Computed values

compound	space group	system	method	remark	result
monoclinic ZrO2	P21/c	Ni on Zr's site, charge 0, spin 1, about C1 symmetry, nucleus: O with 1 Ni at 1.86 Å and 2 Zr at 2.07 to 2.08 Å, 1.86 Å from the atom with the most spin	PBEsol on HSE06 geometries	a lower, rearranged state exists; not a gapped ground state in this method	¹⁷O isotropic hyperfine coupling constant -3.63 MHz; anisotropic ¹⁷O hyperfine coupling constant b (A∥ = a + 2b) -0.69 MHz; ¹⁷O quadrupole coupling constant -6.43 MHz; spin density integrated over the atom's Voronoi cell -0.003 electrons
H-terminated Ge(111) (one H per surface Ge atom)	-	etch step (*Ge)GeH2F → *GeF + GeH2(g) (GeH2 leaving), 1.25 nm² surface cell	HSE06-D3(BJ)//r2SCAN+rVV10	its k-points omit Γ, so the gap may be too wide	calculated gap between the highest occupied and lowest unoccupied levels of the thin slab before reaction, including surface states 1.82 eV; vacuum-aligned HOMO level of the starting slab -5.00 eV; pre-reaction lowest unoccupied energy level of the slab with respect to vacuum -3.18 eV; calculated E_g (thin slab with surface states, after the step, any gaseous product desorbed) 1.81 eV; highest occupied energy level of the slab relative to vacuum after the reaction step and removal of any gaseous product -5.17 eV; E_LUMO − E_vac of the slab (after the step, any gaseous product desorbed) -3.36 eV
baddeleyite-type hafnium(IV) oxide	-	niobium substituting for hafnium paired with a nitrogen interstitial, ground-state configuration in each charge state	DFT-r2SCAN	the pair may not be bound; the supercell may bias an open shell's anisotropy; not checked against measurements	linear strain dependence of the formation energy under in-plane biaxial tension on (001), defect charge +3, Fermi level pinned at the valence band edge -31 meV/%; strain derivative of the defect formation energy under uniaxial tension along [100], charge state +3, Fermi level at the VBM 69 meV/%
C-substituted InAlP2 (P-4m2, 12.5% of the Al sublattice, dopant concentration 1.4×10²¹ cm⁻³)	-	ordered-alloy crystal, periodically repeated neutral dopant, fixed undoped r2SCAN cell, mirror-only (m) site, no spin–orbit coupling	LAK on r2SCAN geometries	not checked against measurements; another form is close in energy, and other methods may prefer it; the valence band edge is ill-defined	calculated centroid of the majority-spin C p-derived in-gap level, measured from the valence band maximum 0.57 eV; calculated onset of the majority-spin C p-derived gap state above the VBM 0.45 eV; calculated maximum energy of the majority-spin C p-derived gap states above the VBM 0.68 eV; occupancy f of the majority-spin gap level with C p character 100 %; majority-spin C p gap-level weight on C 30 %
a-In-Zn-O (cation ratio In:Zn = 1:2)	-	O atom (of a hydroxyl; neighbours In at 2.15 Å (which has 6 O), In at 2.16 Å (5 O); H at 1.005 Å; 1.01 Å from the defect) at interstitial H (charge +1; as a hydroxyl; nearest metals Zn at 2.2 Å, In at 2.5 Å, In at 2.7 Å, Zn at 2.8 Å and Zn at 2.9 Å)	LAK with a full core hole on r2SCAN geometries	such values missed their lab check; a learned potential made the glass	chemical shift of the O K absorption edge onset vs. the same atom with the defect absent 1.87 eV; O K-edge absorption centroid shift relative to the same atom without the defect 0.92 eV
Al2O3/In0.5Ga0.5As(001) with the substrate ending in a cation plane	-	added Si atom (bonded to 1 O at 1.70 Å and 1 As at 2.50 Å with an angle of 103°; 0.2 Å into the In0.5Ga0.5As from the interface) at a Ga dangling bond (backed by two As and one O) with Si in place of the Ga (charge 0; 0.2 Å into the In0.5Ga0.5As from the interface) in a stack	HSE06 ΔSCF	atoms' shifts narrowly missed their lab check; one small model of the interface; the alloy is an ordered stand-in	Si 2p BE referenced to the In0.5Ga0.5As VBM (calibrated to a single experimental peak) 100.26 eV
OH-terminated α-cristobalite SiO2(101) with 4.9 OH nm⁻² as single silanols	-	reaction O-Ge(OEt)3* + Te(SiMe3)2 → O-Ge(OEt)2(Te(SiMe3))* + SiMe3(OEt) (ligand swap with a co-reactant; following O-H* + Ge(OEt)4 → O-Ge(OEt)3* + EtOH; the grafted Ge is bonded to one O of the surface), 1.63 nm² supercell	r2SCAN+rVV10	-	saddle-point distance R(Ge···Te) of the bond formed in the reaction 2.69 angstrom; saddle-point distance R(Si···O) of the bond formed in the reaction 2.11 angstrom; TS bond length of the scissile Te-Si bond 2.77 angstrom; TS bond length of the scissile Ge-O bond 1.97 angstrom
layered hexagonal (held flat) GaN with Mg on 12.5% of the cation sites and Ge on 12.5% of the cation sites	-	stress-free, one quasi-random Ga36Mg6Ge6N48 cell	DFT (LDA)	not checked against measurements	energy above the wurtzite phase 403.8 meV per formula unit
amorphous In-Ga oxide (In:Ga = 1:5)	-	H atom (neighbours Ga at 1.65 Å (which has 5 O), Ga at 1.72 Å (4 O); nearest O at 2.43 and 2.43 Å) at interstitial H (charge -1; as H on metal; nearest metals Ga at 1.6 Å, Ga at 1.7 Å, Ga at 2.7 Å, Ga at 3.1 Å and Ga at 3.1 Å)	LAK on r2SCAN geometries	such values missed their lab check, which had only other elements; a learned potential made the glass; usually not the lowest form at this charge	²H quadrupole coupling constant C_Q 0.083 MHz; asymmetry η_Q of the quadrupole coupling tensor 0.34
H2* → 2 H* on Si-terminated tetragonal WSi2(112) with 9.6 Cl atoms per nm² preadsorbed	-	surface cell area 1.24 nm²	optB88-vdW//rev-vdW-DF2	the same calculation in rev-vdW-DF2 missed its lab check on clean surfaces' barriers; the barrier may be far too high, as the path may not begin at the reactant's lowest pose; the saddle has no imaginary mode on a rigid slab; the surface itself rearranges; counts from the reactant's rearranged layer; the search may have missed a lower arrangement of the layer; may include a further rebuilding of the surface; DFT didn't follow the whole path	transition-state energy referenced to the vapour-phase reactant 0.64 eV
cubic yttrium sesquioxide	-	aluminum substituting for yttrium paired with an oxygen interstitial, q = -2, 6-fold coordinated Y site, host Y–O bond lengths 2.25–2.33 Å	DFT-r2SCAN	such values missed their lab check, which had only other elements	yttrium 3d initial-state chemical shift in binding energy, referenced to the perfect lattice and averaged over the 2 atoms in the lower-valued of 2 distinct sets lying 2.6 Å from the centre of the defect -0.46 eV; Y 3d BE shift vs. defect-free bulk in the initial-state approximation (single atom 2.6 Å from the defect centre, higher-valued of 2 environments at this distance) -0.32 eV; initial-state Y 3d core-level shift ΔE_B with respect to the perfect crystal for the atom at 3.8 Å from the defect centre -0.59 eV; initial-state Y 3d core-level shift ΔE_B with respect to the perfect crystal for the atom at 3.9 Å from the defect centre -0.60 eV; initial-state Y 3d core-level shift ΔE_B with respect to the perfect crystal for the atom at 5.1 Å from the defect centre -0.76 eV
reaction Al(Me-amd)I2* → AlI2* + Me-amd* on Al/Cu-terminated θ-CuAl2(101)	-	Me-amd: N,N'-dimethylacetamidinate	r2SCAN+rVV10//rev-vdW-DF2	this method puts whole depositions too far uphill	energy of reaction with all species adsorbed separately 0.46 eV